DFT results

Within HSE06 + Boltzmann transport with a constant mean free path, orthorhombic Sr2Bi3 in #52 (r2SCAN structure, axes c < b < a) (remark: the same calculation in r2SCAN missed its lab check; without dispersion, so weakly bound layers or chains may lie too far apart; so anisotropic that a polycrystal's value can lie far from the mean) is found to have an ordinary low-field Hall coefficient RH for B ∥ a at 295 K (negative for electrons) of 1.70 ×10⁻¹⁰ m³/C, a weak-field ordinary Hall coefficient at 295 K with the magnetic field along the b axis of -11.8 ×10⁻¹⁰ m³/C, a low-field ordinary RH (295 K, H ∥ c) of -10.0 ×10⁻¹⁰ m³/C and a direction-averaged ordinary low-field Hall coefficient RH at 295 K (negative for electrons) of -6.72 ×10⁻¹⁰ m³/C.

hexagonal YNiIn in #189 (r2SCAN structure) was studied in PBEsol + Boltzmann transport with a constant mean free path (remark: the same calculation in r2SCAN missed its lab check; so anisotropic that a polycrystal's value can lie far from the mean), where its ordinary low-field Hall coefficient RH for B ∥ a at 295 K (negative for electrons) equals 1.00 ×10⁻¹⁰ m³/C, its low-field ordinary RH (295 K, H ∥ c) equals 6.53 ×10⁻¹⁰ m³/C and its direction-averaged ordinary low-field Hall coefficient RH at 295 K (negative for electrons) equals 2.84 ×10⁻¹⁰ m³/C.

Within r2SCAN + spin-orbit coupling + Boltzmann transport with a constant mean free path, cubic Laves phase TaBe2 (r2SCAN structure) (remark: the same calculation in r2SCAN missed its lab check; the mean Hall coefficient's sign depends on the scattering that is assumed) is found to have a low-field ordinary Hall constant at 295 K (positive if hole-like) of -1.14 ×10⁻¹⁰ m³/C.

MnP-type MoAs (r2SCAN structure, axes b < a < c) was studied in LAK + Boltzmann transport with a constant mean free path (remark: the same calculation in r2SCAN missed its lab check), where its ordinary low-field Hall coefficient RH for B ∥ a at 295 K (negative for electrons) equals -5.55 ×10⁻¹⁰ m³/C, its weak-field ordinary Hall coefficient at 295 K with the magnetic field along the b axis equals -7.70 ×10⁻¹⁰ m³/C, its low-field ordinary RH (295 K, H ∥ c) equals 1.91 ×10⁻¹⁰ m³/C and its direction-averaged ordinary low-field Hall coefficient RH at 295 K (negative for electrons) equals -3.78 ×10⁻¹⁰ m³/C.

BaIn in Cmcm (r2SCAN structure, axes c < a < b) was studied in PBEsol + Boltzmann transport with a constant mean free path (remark: the same calculation in r2SCAN missed its lab check; the mean Hall coefficient's sign depends on the scattering that is assumed), where its ordinary low-field Hall coefficient RH for B ∥ a at 295 K (negative for electrons) equals -0.005 ×10⁻¹⁰ m³/C, its weak-field ordinary Hall coefficient at 295 K with the magnetic field along the b axis equals 4.20 ×10⁻¹⁰ m³/C, its low-field ordinary RH (295 K, H ∥ c) equals -10.4 ×10⁻¹⁰ m³/C and its direction-averaged ordinary low-field Hall coefficient RH at 295 K (negative for electrons) equals -2.05 ×10⁻¹⁰ m³/C.

Within r2SCAN + Boltzmann transport with a constant mean free path, tetragonal ScAg2 in #139 (r2SCAN structure) (remark: this method missed its lab check; the mean Hall coefficient's sign depends on the scattering that is assumed) is found to have an ordinary low-field Hall coefficient RH for B ∥ a at 295 K (negative for electrons) of -1.55 ×10⁻¹⁰ m³/C, a low-field ordinary RH (295 K, H ∥ c) of 3.20 ×10⁻¹⁰ m³/C and a direction-averaged ordinary low-field Hall coefficient RH at 295 K (negative for electrons) of 0.031 ×10⁻¹⁰ m³/C.

monoclinic Pd7Ga3 in #12 (r2SCAN structure, axes b < c < a) was studied in LAK + Boltzmann transport with a constant relaxation time (remark: the same calculation in r2SCAN missed its lab check on Hall coefficients for a constant mean free path; so anisotropic that a polycrystal's value can lie far from the mean), where its direction-averaged ordinary low-field Hall coefficient RH at 295 K (negative for electrons) equals 0.384 ×10⁻¹⁰ m³/C.

Within PBEsol + Boltzmann transport with electron-phonon scattering, bcc Ta (remark: the same calculation in r2SCAN missed its lab check on Hall coefficients for a constant mean free path) is found to have a low-field ordinary Hall constant at 295 K (positive if hole-like) of 0.926 ×10⁻¹⁰ m³/C and a 295 K carrier Hall mobility (phonon scattering only) of 7.6 cm²/Vs.